| formula | symmetry | system | theory | remark | defect formation enthalpy ΔH_f [eV] |
|---|---|---|---|---|---|
| WCoPt | Imm2 | neutral W-on-Pt antisite, 27-atom cell, from the pure elements | r²SCAN | - | 1.28 |
| Mg₂PtPd | #65 | neutral Pt vacancy, 32-site supercell, all Δμ = 0 relative to the elemental phases | WC | doubtful: it includes the strain energy of another functional's geometry | 2.12 |
| Y₆Te₃Se₂ | #12 | neutral Se vacancy, 33-site supercell, all Δμ = 0 relative to the elemental phases | r2SCAN+rVV10 | - | 4.71 |
| Y₂HfIr₃ | #123 | neutral Ir vacancy (12-fold site), 24-site supercell, all Δμ = 0 relative to the elemental phases | PBEsol | - | 1.30 |